DFT results

At the r²SCAN+rVV10 level, triclinic CuSnH2F8 (P-1, No. 2) shows an effective density of valence states at 300 K of 2e+21 per cm³, a distance to the next valence band of its spin of 0.72 eV and a distance to the valence top of the other spin of 0.77 eV. According to r²SCAN+rVV10, orthorhombic CsRb2CaBr5 (cesium rubidium calcium bromide) (Immm, No. 71) has a nearest neighbours (Ca–Br) of 2.75 Å, a nearest neighbours (Rb–Br) of 3.36 Å and a nearest neighbours (Cs–Br) of 3.98 Å. At the r²SCAN+U level, triclinic MnVWO6 (manganese vanadium tungsten oxide) (P-1, No. 2) shows an elastic constant (C11) of 284 GPa, an elastic constant (C12) of 118 GPa, an elastic constant (C13) of 67.4 GPa, an elastic constant (C22) of 256 GPa, an elastic constant (C23) of 64.6 GPa and an elastic constant (C33) of 147 GPa. At the DFT-r2SCAN level, rhombohedral Cu3TaTeSe3 (R3m, No. 160) shows a bulk over shear modulus of 1.53, a longitudinal sound speed of 3.29 km/s, a transverse sound speed of 1.95 km/s, a mean sound speed of 2.16 km/s, a Debye temperature of 224 K and a minimum lattice thermal conductivity of 0.49 W/(m K).